With DFT-r2SCAN, we obtain for Ag1 Ba1 Mo1 P3 (space group P-1, triclinic) a cell volume per atom of 20.8 A^3/atom.

Calculations on bismuth oxyfluoride (BiOF) (space group R3, rhombohedral) with DFT-r2SCAN yield an electronic part of the relative permittivity at the r²SCAN level of 3.44.

Calculations on La4Nb6O19 (space group I23) (double counting: following, bands: pbesol, kelvin: 600) with PBEsol+DMFT at 600 K yield a magnetic-ion share of the DMFT DOS at the gap edge where that share is smaller (0 if gapless or if a wide band sets the gap) of 0.00 %.

Calculations on Al3 Cu1 Ni3 Si5 (space group R3m, rhombohedral) with DFT-r2SCAN yield a shear modulus of 79 GPa and a Young's modulus (Y) of 201 GPa.